DFT results

P2S5 in C2 by rVV10 -> average volume per atom 23.3 Å³/atom
K4(S2)(CO3) in Amm2 by r²SCAN -> formation energy from the elements -1.53 eV atom⁻¹
CuMnVSe4 in I222 by r²SCAN+rVV10 -> formation energy from the elements -0.63 eV atom⁻¹
YScO3 (yttrium orthoscandate) in R3c by HSE06 -> computed electronic band gap 6.27 eV; vs experiment: YScO3 (amorphous): band gap 6.0 eV (film)
Zr3O5(O2) in P2_1/m by r²SCAN+rVV10 -> magnetization M 0.00 μ_B/atom
Y2Zn2TaN5 in Cm by r²SCAN -> formation energy from the elements -1.15 eV atom⁻¹
MgZrSnO4 in I4/mmm by r²SCAN+rVV10 -> ρ 5.03 g/cm³, formation energy with respect to competing phases 181 meV per atom, cohesive energy of the solid 5.97 eV atom⁻¹
Au2RuO5 in Pbam by r²SCAN -> ρ 8.66 g/cm³, formation energy with respect to competing phases 56 meV per atom, cohesive energy of the solid 3.90 eV atom⁻¹, density of states at the Fermi level 0.34 per eV per atom
LiSr2FeN2 in P4_2/mnm by r²SCAN -> formation energy from the elements -0.64 eV atom⁻¹
MgVO2 in C2/m by r²SCAN+U -> compression modulus 176 GPa
NiAu2ZrO4 in Pm by PET-OMat, harmonic, on a structure that the potential relaxed and DFT didn't -> lowest zone-center optical phonon frequency (MLIP, imaginary shown as negative) 9 cm-1, MLIP highest zone-center phonon frequency without the non-analytical correction 745 cm-1, minimum phonon frequency over cell-doubling q-points with a machine-learned interatomic potential (negative values denote imaginary frequencies) 4 cm-1, imaginary soft-mode frequency from an ML potential (most negative value, 0 if none) 0 cm-1, upper limit of the phonon spectrum predicted by an ML potential 769 cm-1, MLIP-predicted mean phonon wavenumber 285 cm-1
BeMn3O4 in I-42m by HSE06 -> computed electronic band gap 2.43 eV